Task: estimate the PBEsol result for a neutral O vacancy defect (Vac$_\text{O}$) (5-fold site) in Ba$_{2}$CuHgO$_{4}$ in P4/mmm, no. 123 (vs. pure elements, 32 atoms/cell).
Answer: defect formation enthalpy ΔH$_{f}$ 2.2 eV

Q: What does PBE give for a neutral C vacancy defect (Vac$_\text{C}$) (next to 1 Hf, 2 Mo and 3 Ti) in C$_{4}$HfMoTi$_{2}$ in P2/m, no. 10 (vs. pure elements, 32 atoms/cell)?
A: The defect formation enthalpy ΔH$_{f}$ is -0.3 eV.

Task: estimate the MACE-MPA-0 (machine-learned potential) result for a neutral Fe vacancy defect (Vac$_\text{Fe}$) (site 3 of 3) in Fe$_{7}$Ru in P-6m2, no. 187 (supercell of 24 atoms, under ruthenium-rich conditions).
Answer: defect formation enthalpy ΔH$_{f}$ 1.6 eV

Task: estimate the PBE result for neutral interstitial Li (Li$_\text{i}$) in BaNb$_{2}$O$_{11}$V$_{2}$ in R-3m, no. 166 (vs. pure elements, 32 atoms/cell).
Answer: defect formation enthalpy ΔH$_{f}$ -0.9 eV

Task: estimate the PET-OMAD-S (machine-learned potential) result for a neutral Ge-on-W antisite defect (Ge$_\text{W}$) in Ge$_{3}$W$_{2}$ in I4/mmm, no. 139 (supercell of 25 atoms, under germanium-rich conditions).
Answer: defect formation enthalpy ΔH$_{f}$ 1.5 eV

Q: What does rev-vdW-DF2 give for a neutral Te vacancy defect (Vac$_\text{Te}$) (site 1 of 7) in Mo$_{4}$SeTe$_{7}$ in P3m1, no. 156 (vs. pure elements, 36 atoms/cell)?
A: The defect formation enthalpy ΔH$_{f}$ is 2.7 eV.

Q: What does MACE-MPA-0 (machine-learned potential) give for a neutral Sb vacancy defect (Vac$_\text{Sb}$) in BN$_{2}$Sb in P-3m1, no. 164 (vs. pure elements, 32 atoms/cell) (remark: doubtful: it includes the strain energy of another functional's geometry)?
A: The defect formation enthalpy ΔH$_{f}$ is -0.3 eV.

Task: estimate the r2SCAN+D3(BJ)-ATM result for a neutral Sn vacancy (site 1 of 2) in Cu2Cd3Sn3O8 in C2 (32-atom cell, from the pure elements) (remark: doubtful: it includes the strain energy of another functional's geometry).
Answer: defect formation enthalpy ΔH$_{f}$ 1.1 eV

Task: estimate the PBEsol result for a neutral Ni-on-Co antisite defect (Ni$_\text{Co}$) in CoNi$_{3}$ in I4/mmm, no. 139 (supercell of 32 atoms, under nickel-rich conditions).
Answer: defect formation enthalpy ΔH$_{f}$ -0.1 eV

Task: estimate the SCAN result for a neutral La-on-Ba antisite in Ba2LaTaO6 in C2/m (30-atom cell, from the pure elements) (remark: doubtful: it includes the strain energy of another functional's geometry).
Answer: defect formation enthalpy ΔH$_{f}$ 0.7 eV

Task: estimate the LDA result for neutral interstitial Cu (Cu$_\text{i}$) in w-indium mononitride (supercell of 36 atoms, under nitrogen-rich conditions).
Answer: defect formation enthalpy ΔH$_{f}$ 2.6 eV

Task: estimate the LDA result for a neutral Te vacancy defect (Vac$_\text{Te}$) (site 1 of 3) in diarsenic tritelluride in C2/m, no. 12 (supercell of 30 atoms, under tellurium-rich conditions) (remark: doubtful: it includes the strain energy of another functional's geometry).
Answer: defect formation enthalpy ΔH$_{f}$ 1.6 eV